Computed values

BaSrZr2O6 (Cmmm) by SevenNet-l3i5+D3(BJ) (machine-learned potential) -> formation energy per atom -3.30 eV per atom
C1 Mn1 O2 Sr1 (Pmmm, No. 47) by PBEsol -> lattice parameter a 3.691 Å, b-axis lattice constant 3.876 Å, cell parameter along the c axis 3.953 Å, density 5.477 g/cm3, mean distance to the closest neighbouring atom 2.056 Å, distance from oxygen to the closest atom in its first coordination shell 1.938 Å
Mn2SeTe (P-6m2), -0.5% biaxial strain in the (11-20) plane by BLYP -> net magnetization 0.00 μ_B/atom
wurtzite CuI (P63mc), +2% uniaxial strain along [0001] by MS2 -> strain energy per atom 2.134 meV per atom, uniaxial stress σ (positive in tension) 1.284 GPa